When a surface Cu atom (bonded to 9 Cu, and to N of the adsorbate; 0.2 Å above the adsorbate-free surface's top heavy atom) beside intact adsorbed SiH2(NHtBu)2 on bare Cu(111) (coverage 0.67 per nm²) is calculated with r²SCAN ΔSCF on r²SCAN+rVV10 geometries (remark: its lab check passed, but had no case like this), the Cu 2p3/2 BE (vs. EF, one-point calibration to experiment) is 932.58 eV, the XPS chemical shift of Cu 2p3/2 from the substrate component is -0.22 eV, the Cu 2p3/2 initial-state shift vs. the substrate line is -0.27 eV and the ΔBE_final(Cu 2p3/2) vs. substrate peak is 0.05 eV.

We ran HSE06 ΔSCF on r²SCAN+rVV10 geometries on a surface Cu atom (bonded to O, and to Cl of the adsorbate; 0.6 Å below the adsorbate-free surface's top heavy atom) beside intact adsorbed SiMe3Cl on bare Cu2O(111) (coverage 0.81 per nm²) (remark: its lab check passed, but had no case like this; another termination may be more stable; the surface is metastable, as it has a lower form; includes a rearrangement of the slab; its calibration, in a metal, may not carry over; at best metastable, as a reacted form is lower; less sure for a transition metal in a compound) and found that its BE(Cu 2p3/2) relative to E_vac of the surface prior to adsorption (single-line experimental calibration) is 937.86 eV.